| Crystal | Symmetry | Functional | Remark | Magnetic moment [μB/atom] |
|---|---|---|---|---|
| TiLiNaS3 | Cm, monoclinic | r2SCAN+rVV10 | - | 0.0 |
| RhMg2 | P4/mmm, tetragonal | DFT-r2SCAN | - | 0.0 |
| Ag3VO4 | Pmn21 | DFT-r2SCAN | - | 0.0 |
| L21 InZrAu2 | - | DFT-r2SCAN | - | 0.0 |
| NbBr2F | C2/m, monoclinic | rev-vdW-DF2 | - | 0.0 |
| NdB2N2Br3 | Pma2, orthorhombic | r2SCAN+rVV10 | 4f moments left out | 0.0 |
| LiBi3S5 | C2/m | r2SCAN+rVV10 | - | 0.0 |
| Hg2AgTe2I | Cmc21, orthorhombic | DFT-r2SCAN | - | 0.0 |
| ZnNa2S2 | Ibam, orthorhombic | HSE06+D3 | - | 0.0 |
| Cd3AsCl3 | P-3m1, trigonal | r2SCAN+rVV10 | - | 0.0 |
| NiWSi | Cmcm, orthorhombic | DFT-r2SCAN | - | 0.0 |
| NbTaO3Cl4 | P1, triclinic | r2SCAN+D4 | - | 0.0 |
| WHgSr2O6 | C2/m, monoclinic | DFT-r2SCAN | - | 0.0 |
| TiPdCa2O6 | P21/m, monoclinic | DFT-r2SCAN | - | 0.0 |
| Ag2Sr2I | R-3m, rhombohedral | r2SCAN+rVV10 | - | 0.0 |
| Ba2MgTeO6 | Fm-3m | DFT-HSE06 | - | 0.0 |
| Hf2V2AlC2N | P63/mmc | DFT-r2SCAN | - | 0.0 |
| RbZn4AsP2 | P4/mmm | DFT-HSE06 | - | 0.0 |
| CsNa2BP2 | I4/mmm | rev-vdW-DF2 | - | 0.0 |
| MgGa2Si2O8 | Cmce | DFT-r2SCAN | - | 0.0 |
| Ru7Ti6Sb3 | P3m1, trigonal | DFT-r2SCAN | - | 0.0 |
| cubic strontium tin oxide | Pm-3m, cubic | DFT-HSE06 | - | 0.0 |
| ScHBr | R-3m, rhombohedral | r2SCAN+rVV10 | - | 0.0 |
| Nb2NaO4Br3 | Cmm2, orthorhombic | r2SCAN+rVV10 | - | 0.0 |
| magnesium gallium sulfide | I-4, tetragonal | DFT-r2SCAN | - | 0.0 |
| Al2Th3Si3H | P-62m, hexagonal | DFT-r2SCAN | - | 0.0 |
| Al4WLi3 | Im-3m, cubic | DFT-r2SCAN | - | 0.0 |
| Ni3YKAs3O | P4/nmm, tetragonal | DFT-PBEsol | - | 0.0 |
| HgPb2 | I4/mmm | DFT (LDA) | - | 0.0 |
| BaCrSe2 | Cmcm | DFT-r2SCAN | - | 0.0 |
| V3Sc2K3O12 | P213, cubic | DFT-r2SCAN | - | 0.0 |
| PbHf | Fm-3m, cubic | r2SCAN+rVV10 | - | 0.0 |